{"formula": "F substituting for Se in an isolated 2H-WSe2 monolayer biaxially compressed by 2%", "xc": "hybrid DFT (HSE06)", "remark": "such values missed their lab check", "(1+/0) defect level above the top of the valence band [eV]": 1.02, "donor ionization energy (1+/0) [eV]": 1.13, "ε(+1/0) − E_vac [eV]": -4.38, "acceptor ionization energy (0/1−) [eV]": 1.87, "(0/1−) defect level below the bottom of the conduction band [eV]": 0.28, "ε(0/-1) − E_vac [eV]": -3.53}
{"formula": "zinc blende SiGe", "sg": "F-43m, cubic", "case": "Nb incorporated on the Si sublattice, ordered alloy, ground-state structure in each charge state", "xc": "DFT (r2SCAN)", "remark": "one charge would lose its carrier to a band; not checked against measurements", "(1+/0) defect level above the top of the valence band [eV]": -0.08, "linear pressure coefficient of ε(+1/0) − E_VBM [meV/GPa]": 53, "linear pressure coefficient of E_CBM − ε(+1/0) [meV/GPa]": -70}